Calculated properties

Q: What does PBEsol+DMFT give for TaFeGe (space group P-62m, hexagonal)?
A: The largest lasting moment of a d shell in the paramagnet is 0.614 μB, the largest instantaneous moment of a d shell is 1.850 μB and the mass enhancement of the quasiparticles is 1.611.

Task: estimate the PBEsol+DMFT result for a Ta dopant on a W site (site 2 of 2) in ordered WVS2.5Se1.5 (space group P3m1, trigonal) (1 in 6).
Answer: largest lasting moment of a d shell in the paramagnet 0.591 μB and largest instantaneous moment of a d shell 1.863 μB

Q: What does PBEsol+DMFT give for a neutral Nb antisite on the Ti site in TiNbVSn (space group F-43m, cubic) (32-atom cell)?
A: The largest lasting moment of a d shell in the paramagnet is 0.507 μB and the largest instantaneous moment of a d shell is 2.043 μB.

Task: estimate the PBEsol+DMFT result for the (10-10) surface plane of FeCo5 (space group P-3m1, trigonal) (10.2 Å film) (remark: doubtful: the cells may differ in a second way, such as a distortion that only some of them made, so their differences needn't come from the stated change).
Answer: largest lasting moment of a d shell in the paramagnet 2.208 μB and largest instantaneous moment of a d shell 2.548 μB

Q: What does PBEsol+DMFT give for a Pt dopant on a Rh site in MnRhCoGe (space group F-43m, cubic) (1 in 8)?
A: The largest lasting moment of a d shell in the paramagnet is 3.642 μB and the largest instantaneous moment of a d shell is 3.781 μB.

Task: estimate the PBEsol+DMFT result for Zr substituting for Ti in Cs2Ag2TiS4 (space group P42/mcm) (1 in 4).
Answer: largest lasting moment of a d shell in the paramagnet 0.067 μB and largest instantaneous moment of a d shell 1.474 μB

Task: estimate the PBEsol+DMFT result for S substituting for Te (3-fold site) in Fe3Te4 (space group R-3) (1 in 16).
Answer: largest lasting moment of a d shell in the paramagnet 1.618 μB and largest instantaneous moment of a d shell 2.291 μB

Q: What does PBEsol+DMFT give for the (100) surface plane of MgCoGe (space group P4/nmm, tetragonal) (5.8 Å film)?
A: The largest lasting moment of a d shell in the paramagnet is 0.326 μB, the largest instantaneous moment of a d shell is 1.410 μB and the mass enhancement of the quasiparticles is 1.434.

Q: What does PBEsol+DMFT give for InCuGa2O4 (space group P-1, triclinic)?
A: The largest lasting moment of a d shell in the paramagnet is 0.007 μB and the largest instantaneous moment of a d shell is 0.344 μB.

Task: estimate the PBEsol+DMFT result for 1T-NbS2 (space group P-3m1, trigonal).
Answer: largest lasting moment of a d shell in the paramagnet 0.182 μB, largest instantaneous moment of a d shell 1.683 μB and mass enhancement of the quasiparticles 1.129

Q: What does PBEsol+DMFT give for MoBiO4 (space group Pnc2, orthorhombic)?
A: The largest lasting moment of a d shell in the paramagnet is 0.799 μB and the largest instantaneous moment of a d shell is 1.651 μB.

Task: estimate the PBEsol+DMFT result for Nb3VAs4Te4 (space group C2, monoclinic).
Answer: largest lasting moment of a d shell in the paramagnet 1.909 μB and largest instantaneous moment of a d shell 2.505 μB